First-principles data

crystal, space group, system, functional, result
KLaP2S6, P21/c, -, r2SCAN+rVV10, net moment 0.00 μB/atom
geikielite (magnesium titanium trioxide), R-3, "ion: O, by: vacancy, directions: 1", "r2SCAN (on a learned potential's structures, which DFT didn't relax again where its forces were small, with any size correction from that potential's own relaxations)", migration barrier for O by vacancies along the easiest path 0.79 eV